Simulation summary

With OFR2, we obtain for Ta₂WCO₂ (space group Amm2, orthorhombic) (lattice parameters set to Ta₂WCN₂ values) an electronic density of states near the Fermi level (within about 0.2 eV) of 0.550 states/eV per atom.

Calculations on Pd<sub>2</sub>AuCu<sub>3</sub> (space group P4/mmm, tetragonal) with DFT (PBEsol) yield an electronic density of states near the Fermi level (within about 0.2 eV) of 0.272 states/eV per atom, a C<sub>11</sub> of 183.9 GPa, a C<sub>12</sub> of 183.9 GPa, a C<sub>13</sub> of 167.7 GPa, a C<sub>33</sub> of 220.1 GPa and a C<sub>44</sub> of 104.8 GPa.

With DFT (PBEsol), we obtain for Co<sub>4</sub>Pd<sub>5</sub> (space group I4/mmm, tetragonal) an electronic density of states near the Fermi level (within about 0.2 eV) of 0.752 states/eV per atom, a spin polarisation near the Fermi level of -63.96 %, a Hill shear modulus of 86.43 GPa, a VRH-averaged elastic modulus E of 227.3 GPa, a C<sub>11</sub> of 321.6 GPa and a C<sub>12</sub> of 95.07 GPa.

With DFT-LDA, we obtain for WIr<sub>4</sub>Al<sub>3</sub> (space group P4/mmm, tetragonal) (fixed WCu<sub>4</sub>Al<sub>3</sub> cell) an electronic density of states near the Fermi level (within about 0.2 eV) of 0.291 states/eV per atom.

With r²SCAN+SOC, we obtain for HfTiPd (space group P4/nmm, tetragonal) (fixed HfTiCu cell) an electronic density of states near the Fermi level (within about 0.2 eV) of 0.738 states/eV per atom.

Calculations on cubic Mn<sub>2</sub>FeGa (-3% isotropic strain within the (001) plane) with PBEsol+SOC yield an electronic density of states near the Fermi level (within about 0.2 eV) of 1.459 states/eV per atom, a largest on-site spin moment of 1.818 μ_B and a largest magnitude of the atomic orbital moment μ<sub>L</sub> of 0.065 μ_B.

Calculations on Nb<sub>2</sub>RuMo<sub>2</sub> (space group I4/mmm, tetragonal) with hybrid DFT (HSE06) yield an electronic density of states near the Fermi level (within about 0.2 eV) of 0.511 states/eV per atom.

Calculations on C54 titanium digermanide with DFT-LDA yield an electronic density of states near the Fermi level (within about 0.2 eV) of 0.345 states/eV per atom.

With AM05, we obtain for In<sub>2</sub>Au<sub>4</sub>AsBi (space group I4/mmm, tetragonal) (remark: doubtful) an electronic density of states near the Fermi level (within about 0.2 eV) of 0.473 states/eV per atom.

With DFT (r2SCAN), we obtain for CaRhAl (space group P-62m, hexagonal) an electronic density of states near the Fermi level (within about 0.2 eV) of 0.425 states/eV per atom.

With DFT-LDA, we obtain for V<sub>2</sub>W (space group P-3m1, trigonal) an electronic density of states near the Fermi level (within about 0.2 eV) of 1.176 states/eV per atom and a mean Fermi velocity ⟨v<sub>F</sub>⟩ of 3.522 10⁵ m/s.

With mBEEF, we obtain for Cu2NiAl3 (space group P4/mmm) an electronic density of states near the Fermi level (within about 0.2 eV) of 0.212 states/eV per atom.

Calculations on VNi<sub>5</sub> (space group C2/m, monoclinic) with DFT (r2SCAN) yield an electronic density of states near the Fermi level (within about 0.2 eV) of 0.998 states/eV per atom.

With DFT (r2SCAN), we obtain for Nb<sub>2</sub>MoNi (space group P4/mmm, tetragonal) an electronic density of states near the Fermi level (within about 0.2 eV) of 0.927 states/eV per atom, a mean Fermi velocity ⟨v<sub>F</sub>⟩ of 3.288 10⁵ m/s, a direction-averaged Drude plasma frequency of 5.103 eV, a Drude ħω_p (ab-plane component) of 4.899 eV, a free-carrier plasma energy in the c direction of 5.490 eV and a ρ × λ (directional average) of 8.701 10⁻¹⁶ Ω m².

With hybrid DFT (HSE06), we obtain for MgZrCo (space group Cmcm, orthorhombic) (pressure: 6 GPa) an electronic density of states near the Fermi level (within about 0.2 eV) of 0.474 states/eV per atom.

Calculations on TiMo<sub>2</sub>Si<sub>2</sub>C<sub>5</sub> (space group P3m1, trigonal) with DFT (PBEsol) yield an electronic density of states near the Fermi level (within about 0.2 eV) of 0.360 states/eV per atom, a Hill shear modulus of 68.87 GPa, a VRH-averaged elastic modulus E of 186.8 GPa, a C<sub>11</sub> of 338.0 GPa, a C<sub>12</sub> of 149.7 GPa and a C<sub>13</sub> of 141.7 GPa.